(101) surface of α-cristobalite SiO<sub>2</sub> with a single-silanol density of 4.9 nm⁻², N atom (in C7H10HfN; bonded to 2 C and Hf; accepting an H bond from O) of the adsorbed product of the step O-Hf(C5H5)(NMe2)2* → O-Hf(C5H5)(NMeCH2)* + HNMe2 (earlier: HfCp(NMe2)3 binds at O-H and loses NMe2 as HNMe2), coverage 0.61 per nm²
functional: HSE06 ΔSCF on r2SCAN+rVV10 geometries
remark: its lab check passed, but had no case like this; the product may have lower forms
core-level N 1s binding energy (from the vacuum level of the adsorbate-free surface, calibrated to one measured line): 402.78 eV

gaseous bis(tert-butylimido)bis(dimethylamido)tungsten (W(NtBu)2(NMe2)2), N atom (bonded to C and W; one of 2 alike), isolated molecule
functional: HSE06 ΔSCF on r2SCAN+rVV10 geometries
remark: its lab check passed, but lacked some of these elements
core-level N 1s binding energy (from the vacuum level, calibrated to one measured line): 402.13 eV
core-level N 1s binding-energy shift (relative to N bonded to 3 H in gaseous NH3): -3.39 eV

AlN(0001) with three NH<sub>2</sub> and one NH<sub>3</sub> per four outermost Al atoms, one on each, surface N atom (bonded to 4 Al; 2.5 Å below the surface's top heavy atom; one of 12 alike)
functional: PBEsol ΔSCF on r2SCAN+rVV10 geometries
remark: its lab check passed, but had no case like this; the slab has an unscreened polarization field
core-level N 1s binding energy (from the vacuum level, calibrated to one measured line): 400.65 eV

β-Si3N4(0001) with 6.0 NH2 and 6.0 NH per nm², surface N atom (bonded to 2 H and Si, and to Ti of the adsorbate; donating 2 H bonds to N; level with the adsorbate-free surface's top heavy atom) beside intact adsorbed TiBr4, coverage 0.67 per nm²
functional: HSE06 ΔSCF on r2SCAN+rVV10 geometries
remark: its lab check passed, but had no case like this
core-level N 1s binding energy (from the vacuum level of the adsorbate-free surface, calibrated to one measured line): 402.79 eV
core-level N 1s binding-energy shift (relative to the substrate's own line): 2.36 eV

gaseous tetrakis(dimethylamido)hafnium (Hf(NMe2)4), N atom (bonded to 2 C and Hf; one of 4 alike), isolated molecule
functional: PBEsol ΔSCF on r2SCAN+rVV10 geometries
remark: its lab check passed, but lacked some of these elements
core-level N 1s binding energy (from the vacuum level, calibrated to one measured line): 403.13 eV
core-level N 1s binding-energy shift (relative to N bonded to 3 H in gaseous NH3): -2.39 eV

TiN(111), with a full layer of O in the places of the next N, and H on one O in three, N atom (in C4H12N, which has no bond to the surface; bonded to 3 H and C; donating 2 H bonds to O) of reacted BuNH2 (turned into C4H12N (with H from the slab, with no bond to the surface)), coverage 1.08 per nm²
functional: RPBE ΔSCF on r2SCAN+rVV10 geometries
remark: its lab check passed, but had no case like this; an idealized termination; other products may be lower; the hole is probably overscreened in this small cell; a charge-transfer final state, so the main line may lie higher
core-level N 1s binding energy (from the Fermi level, calibrated to one measured line): 402.23 eV
core-level N 1s binding-energy shift (relative to the substrate's own line): 5.01 eV

amorphous HfO<sub>2</sub> bearing 6.7 OH groups per square nanometer, N atom (in C6H18HfN3; bonded to 2 C and Hf; accepting an H bond from O; one of 2 alike) of the adsorbed product of the step O-H* + Hf(NMe2)4 → O-Hf(NMe2)3* + HNMe2, coverage 0.84 per nm²
functional: r2SCAN ΔSCF on r2SCAN+rVV10 geometries
remark: its lab check passed, but had no case like this; one small patch, and a learned potential made the glass; the product may have lower forms
core-level N 1s binding energy (from the vacuum level of the adsorbate-free surface, calibrated to one measured line): 402.06 eV

clean α-Al<sub>2</sub>O<sub>3</sub>(0001) slab, N atom (bonded to 3 H, and to Al of the surface) of intact adsorbed NH3, coverage 0.73 per nm²
functional: PBEsol ΔSCF on r2SCAN+rVV10 geometries
core-level N 1s binding energy (from the vacuum level of the adsorbate-free surface, calibrated to one measured line): 407.28 eV